Q: What does r2SCAN give for the neutral V_Pt defect (site 1 of 5) in Mg3Pt12Ag [P4/mmm] (cell size N_atoms = 32)?
A: The mean outward NN displacement Δr around the defect is -0.022 angstrom and the largest displacement of a host atom is 0.034 angstrom.

Q: What does r2SCAN give for the neutral V_In defect in B2 YIn [Pm-3m] (cell size N_atoms = 32)?
A: The mean outward NN displacement Δr around the defect is -0.056 angstrom and the largest displacement of a host atom is 0.074 angstrom.

Task: estimate the r²SCAN+D3(BJ) result for the neutral V_Se defect (site 5 of 5) in NbW3S3Se5 [Cm] (cell size N_atoms = 24).
Answer: mean outward NN displacement Δr around the defect -0.151 angstrom and largest displacement of a host atom 0.254 angstrom

Task: estimate the r²SCAN+D3(BJ) result for a neutral Se-on-Pt antisite (site 1 of 5) in Pt5SSe8Te [P3m1] (45-atom cell).
Answer: mean outward NN displacement Δr around the defect 0.138 angstrom and largest displacement of a host atom 0.153 angstrom

Q: What does r²SCAN+D3(BJ) give for the neutral V_Te defect in Hg2TeBr3 [P21/c] (cell size N_atoms = 24)?
A: The mean outward NN displacement Δr around the defect is -0.251 angstrom and the largest displacement of a host atom is 1.034 angstrom.

Task: estimate the r2SCAN result for a neutral Ga-on-In antisite in BaIn4Ga3 [P4/mmm] (32-atom cell).
Answer: mean outward NN displacement Δr around the defect -0.100 angstrom and largest displacement of a host atom 0.117 angstrom

Task: estimate the r2SCAN result for the neutral V_As defect (next to 3 Ni) in Sr2NiCuAs2 [P-6m2] (cell size N_atoms = 24).
Answer: mean outward NN displacement Δr around the defect 0.314 angstrom and largest displacement of a host atom 0.314 angstrom

Task: estimate the r2SCAN result for the neutral V_As defect (next to 4 In) in InGa2PAs2 [P3m1] (cell size N_atoms = 36).
Answer: mean outward NN displacement Δr around the defect -0.368 angstrom and largest displacement of a host atom 0.380 angstrom

Task: estimate the r2SCAN result for a neutral Zn-on-N antisite (next to 4 Li, 3 Mg and 1 Zn) in Li2MgZnN2 [R3m] (24-atom cell).
Answer: mean outward NN displacement Δr around the defect 0.167 angstrom and largest displacement of a host atom 0.225 angstrom

Q: What does r2SCAN give for a neutral Sb-on-Ga antisite in In2GaSb3 [P21] (24-atom cell)?
A: The mean outward NN displacement Δr around the defect is 0.230 angstrom and the largest displacement of a host atom is 0.310 angstrom.

Q: What does r²SCAN+D3(BJ) give for the neutral V_Au defect in AuInTe2 [Pbcn] (cell size N_atoms = 32)?
A: The mean outward NN displacement Δr around the defect is 0.037 angstrom and the largest displacement of a host atom is 0.201 angstrom.

Q: What does r2SCAN give for the neutral V_Sb defect (next to 4 Ga) in Ga4AlSb5 [I-4] (cell size N_atoms = 30)?
A: The mean outward NN displacement Δr around the defect is -0.281 angstrom and the largest displacement of a host atom is 0.283 angstrom.

Q: What does r2SCAN give for the neutral V_S defect (next to 2 Sn and 1 Ti) in WTiSn2S8 [C2/m] (cell size N_atoms = 24)?
A: The mean outward NN displacement Δr around the defect is 0.224 angstrom and the largest displacement of a host atom is 0.415 angstrom.

Q: What does PBEsol give for the neutral Fe_Ga defect (next to 4 Fe and 8 Rh) in FeRh4AuGa2 [P4/mmm] (cell size N_atoms = 32)?
A: The mean outward NN displacement Δr around the defect is -0.009 angstrom and the largest displacement of a host atom is 0.013 angstrom.

Q: What does r2SCAN give for the neutral V_Al defect (site 3 of 3) in In4Al3Sb7 [Cm] (cell size N_atoms = 42)?
A: The mean outward NN displacement Δr around the defect is -0.505 angstrom and the largest displacement of a host atom is 2.131 angstrom.

Task: estimate the r2SCAN result for the neutral V_N defect (next to 3 Al and 1 Ga) in Ga2AlN2P [P3m1] (cell size N_atoms = 24).
Answer: mean outward NN displacement Δr around the defect 0.004 angstrom and largest displacement of a host atom 0.286 angstrom